First-principles data

Within HISS, the (100) surface of Sr2CoTcO6 (I4/m) (10.9 Å film) (remark: not the ground state) is found to have a total magnetic moment per atom of 0.20 Bohr magnetons per atom.
Within AM05, Co5Ru2 (R-3m, no. 166) is found to have a total magnetic moment per atom of 1.10 Bohr magnetons per atom.
Within PBEsol, a (110) slab of F8Fe2Hf (I-42m, no. 121) (7.0 Å film) is found to have a total magnetic moment per atom of 0.73 Bohr magnetons per atom.
Within TM, Al2Co2Ni2CuAg (Cmmm) is found to have a total magnetic moment per atom of 0.24 Bohr magnetons per atom.
Within LDA, an atomically thin sheet of Br6CdV2 (C2/m, no. 12) (1 layer) (remark: not the ground state) is found to have a total magnetic moment per atom of 0.67 Bohr magnetons per atom.
Within WC, a (010) slab of CoNi2Pt3 (Cmmm, no. 65) (11.4 Å film) is found to have a total magnetic moment per atom of 0.75 Bohr magnetons per atom.
Within LDA, a (001) slab of cobalt aluminide (P213, no. 198) (9.1 Å film) is found to have a total magnetic moment per atom of 0.19 Bohr magnetons per atom.
Within r2SCAN, Cu2HfSc3 (P4mm, no. 99) is found to have a total magnetic moment per atom of 0.28 Bohr magnetons per atom.
A (100) slab of AgSrTe3V (P21/m, no. 11) (7.6 Å film) was studied in mBEEF, where its total magnetic moment per atom equals 0.33 Bohr magnetons per atom.
MnO14Sn2Sr6Ti (Amm2, no. 38) was studied in PBEsol, where its total magnetic moment per atom equals 0.12 Bohr magnetons per atom.
Within LDA, a slab cut parallel to the (001) plane of Pt2Rh (about 12 Å thick, with Ni for the outermost Pt) is found to have a total magnetic moment per atom of 0.26 Bohr magnetons per atom.
Within HSE12s, the (001) surface of NaCuF3 (Pnma) (8.1 Å film) is found to have a total magnetic moment per atom of 0.20 Bohr magnetons per atom.
The (110) surface of Mn2Ag2AlS6 (C2/m) (9.7 Å film) was studied in r2SCAN, where its total magnetic moment per atom equals 0.63 Bohr magnetons per atom.
CoGaHfRh (F-43m, no. 216) was studied in r2SCAN, where its total magnetic moment per atom equals 0.25 Bohr magnetons per atom.
Within HSE12s, the (10-10) surface of CoAg2Cu3 (P-3m1) (9.2 Å film) (remark: doubtful: the cells may be in different spin or electronic states, so their differences needn't come from the stated change) is found to have a total magnetic moment per atom of 0.36 Bohr magnetons per atom.
Within HSE06, a (001) slab of Ni5Ru (Pmmn, no. 59) (10.0 Å film) is found to have a total magnetic moment per atom of 1.09 Bohr magnetons per atom.